{"formula": "Ca-Cu-Sn compound Ca₂Cu₂Sn", "sg": "C2/c", "case": "(100) face, film 14.1 angstroms in thickness", "xc": "PET-OMAD-S (machine-learned potential)", "surface energy [J/m2]": 0.81}
{"formula": "titanium nickel gallium nitride (Ti₄NiGaN₂)", "sg": "P-6m2", "case": "(11-20) face, film 4.4 angstroms in thickness", "xc": "DFT (LDA)", "remark": "doubtful: it includes the strain energy of another functional's geometry", "surface energy [J/m2]": 2.48}
{"formula": "Ca-Ni-Ga compound CaNi₂Ga₂", "sg": "I4/mmm", "case": "(100) face, film 4.1 angstroms in thickness", "xc": "DFT (r2SCAN)", "surface energy [J/m2]": 1.22}
{"formula": "RbHS", "sg": "R3m", "case": "(11-20) surface, 12.9 Å film", "xc": "DFT-PBEsol", "remark": "doubtful: this method may have relaxed the cell to another structure than the given one", "surface energy [J/m2]": 0.19}
{"formula": "Ce2N2Se", "sg": "P-3m1", "case": "(11-20) surface, 5.8 Å film", "xc": "hybrid DFT (HSE06)", "surface energy [J/m2]": 1.01}
{"formula": "AlAsGa₂Se₃(010) surface", "sg": "Cm", "case": "film 3.9 angstroms in thickness", "xc": "DFT (r2SCAN)", "surface energy [J/m2]": 0.40}
{"formula": "AuSn4", "sg": "I41/a", "case": "(110) surface, 6.6 Å film", "xc": "MACE-MPA-0 (machine-learned potential)", "surface energy [J/m2]": 0.36}
{"formula": "Ti4WGe3", "sg": "I4/mcm", "case": "(101) surface, 11.3 Å film", "xc": "r2SCAN+SOC", "remark": "doubtful: it includes the strain energy of another functional's geometry", "surface energy [J/m2]": 2.00}